Simulation summary

crystal, symmetry, system, functional, result
orthorhombic O4Ti2V, Fdd2, -, r2SCAN+U, maximum local magnetic moment 2.00 μ_B; μ0M 0.16 T
orthorhombic Al2Ca5, Ibam, (021) face, r²SCAN, work function 3.01 eV
monoclinic Be2Te3Zn, Cc, (010) face, r2SCAN+rVV10, ionisation energy 5.44 eV
hexagonal niobium phosphide, P-6m2, -, r²SCAN, shear elastic modulus 119 GPa; Young modulus 296 GPa